Calculated properties

Q: What does DD-RSH-CAM with spin-orbit coupling give for ordered Ga₂Ge₀.₅Si₀.₅Te in I4̄, tetragonal?
A: The calculated smallest vertical gap relative to the band gap Eg, both from DD-RSH-CAM is 0.13 eV.

Q: What does r2SCAN+rVV10 give for RbPSe₂F₂ in C2/c, monoclinic?
A: The total magnetic moment per atom is 0.00 Bohr magnetons per atom.

Task: estimate the r²SCAN result for VMoS3 in P21/m.
Answer: average volume per atom 16.9 Å³/atom

Task: estimate the r2SCAN+rVV10 result for Sr₃OI₃Cl in P1̄, triclinic.
Answer: total magnetic moment per atom 0.00 Bohr magnetons per atom

Q: What does r2SCAN+rVV10 give for BaSbO₃ in R3̄, rhombohedral?
A: The total (electronic + ionic) dielectric constant is 43.6.

Q: What does G0W0 with spin-orbit coupling give for thallium hexafluoroantimonate in R3̄, rhombohedral?
A: The calculated electronic band gap is 7.79 eV.

Task: estimate the r²SCAN result for RaPdAs in P6₃/mmc, hexagonal.
Answer: intrinsic (phonon-limited) resistivity along the easy transport direction at 300 K 24.23 μΩ·cm, electrical resistivity anisotropy ratio (max/min) 14.78, ρph(77 K) from Ziman's formula with r2SCAN 7.10 μΩ·cm, phonon-limited (1/ρ)(dρ/dT) at T = 300 K from r2SCAN 0.35 % per K, Drude momentum relaxation time at T = 300 K calculated with r²SCAN 8.0 fs and r2SCAN plasma frequency 4.16 eV

Q: What does r²SCAN give for Zn₂In(BO₃)Br₂ in R3, rhombohedral?
A: The total magnetic moment per atom is 0.00 Bohr magnetons per atom.